- C6H9Cl3O3 [P21]: r²SCAN+rVV10 splitting of the top two valence bands 0.00 eV
- GeS (germanium monosulfide) [#87]: r²SCAN+rVV10 splitting of the top two valence bands 0.13 eV
- TaHTe2 [#160]: r²SCAN+rVV10 splitting of the top two valence bands 0.00 eV
- Na2TlScBr6 [#146]: r²SCAN+rVV10 splitting of the top two valence bands 0.55 eV
- CaMg3O4 [#65]: r2SCAN meta-GGA splitting of the top two valence bands 0.01 eV
- Pb6Sb2O13 [#44]: r2SCAN meta-GGA splitting of the top two valence bands 0.00 eV
- AgSc(SeO4)2 [#148]: r2SCAN meta-GGA splitting of the top two valence bands 0.00 eV
- Ba2HOBr [#156]: r²SCAN+rVV10 splitting of the top two valence bands 0.03 eV
- CsRbB2Cl8 [#147]: r²SCAN+rVV10 splitting of the top two valence bands 0.00 eV
- AlCl4 [#2]: r²SCAN+rVV10 splitting of the top two valence bands 0.22 eV
- FrBi(SO4)2 [#148]: r2SCAN meta-GGA splitting of the top two valence bands 0.34 eV
- C5H11Cl2NO2PtS [#1]: r²SCAN+rVV10 splitting of the top two valence bands 0.01 eV
- C12H8F2N2O2 [#2]: r²SCAN+rVV10 splitting of the top two valence bands 0.00 eV
- AuScSnTe3 [#11]: r²SCAN+rVV10 splitting of the top two valence bands 0.12 eV
- LiMg2ScSe4 [P2/m]: r2SCAN meta-GGA splitting of the top two valence bands 0.00 eV
- Ga2Sn2Se5 [#33]: r²SCAN+rVV10 splitting of the top two valence bands 0.09 eV